Calculated properties

Compound	Symmetry	System	Method	Result
hexagonal intermetallic Ti4In3 (0001)	P63/m, hexagonal	11.8-Å-thick slab	r2SCAN+D3(BJ)-ATM	work function φ 4.32 eV
monoclinic AlB2N3	Pm, monoclinic	neutral vacancy on the aluminum sublattice (VAl) (site 1 of 2), 48-atom supercell	MGGAC	theoretical largest eigenvalue gap in the neighborhood of the Fermi level 2.050 eV; theoretical energy gap between occupied and unoccupied states 1.329 eV